Computed values

RPBE//r2SCAN+rVV10 gives the reaction Zr-O-H* + LaCp3 → Zr-O-La(C5H5)2* + CpH (next cycle's ligand exchange; following O-H* + ZrCl4 → O-ZrCl3* + HCl and then O-ZrCl3* + H2O → O-ZrCl2(OH)* + HCl and then O-ZrCl2(OH)* + H2O → O-ZrCl(OH)2* + HCl and then O-ZrCl(OH)2* + H2O → O-Zr(OH)3* + HCl; the grafted Zr is bonded to one O and one OH of the surface) on α-cristobalite SiO<sub>2</sub>(101) at a hydroxyl coverage of 4.9 nm⁻² (one OH per silanol Si) (slab area 1.63 nm² per cell) (remark: r2SCAN+rVV10 missed its lab check on barriers) an activation barrier (from the adsorbed state) of 0.52 eV, a transition-state energy (relative to the separated reactants) of 0.73 eV, a reverse barrier (from the adsorbed products) of 0.70 eV and an overall barrier (largest rise from any state to a later one, desorption included) of 0.73 eV.
rev-vdW-DF2//r2SCAN+rVV10 predicts that the etch step (*Ge)GeF3 → *GeF + GeF2(g) (GeF2 leaving; once the site has reacted with 2 HF) on (111) surface of germanium with every outermost atom terminated by a single hydrogen atom (supercell cross-section 1.25 nm²) (remark: r2SCAN+rVV10 missed its lab check on barriers) has an activation barrier of 0.70 eV and an overall barrier (largest rise from any state to a later one, desorption included) of 0.73 eV.